Calculated properties

| formula | symmetry | system | theory | Curie temperature T_C in the mean-field approximation (energy-mapping method, HSE06) [K] | θ_CW (HSE06, fit to magnetic configurations) [K] | magnon band width W_mag (HSE06 fit to spin configurations) [meV] | magnon stiffness by total-energy mapping with HSE06 [meV Å²] |
|---|---|---|---|---|---|---|---|
| tetragonal SnV2O6 (tin vanadium oxide) | #136 | transition: Curie | HSE06 fit to orders | 37 | 37 | 44 | 11 |